A surface Hf atom (bonded to 6 O, and to F of the adsorbate; 1.1 Å below the adsorbate-free surface's top heavy atom; Hf-O 1.92 to 2.62 Å, Hf-adsorbate F 2.31 Å) beside reacted hexafluorobutadiene (split into C4F4 (on Hf and O) and 2 × F (on Hf)) on pristine monoclinic HfO$_2$(001) (θ = 0.95 nm⁻²) was studied in HSE06 ΔSCF on r2SCAN+rVV10 geometries (remark: its lab check passed, but had no case like this; the surface is metastable, as it has a lower form; its calibration, in a metal, may not carry over; other products may be lower; less sure for a transition metal in a compound), where its E$_B$(Hf 4f7/2) (adsorbate-free surface E$_{vac}$ = 0, calibrated to one experimental line) equals 22.32 eV.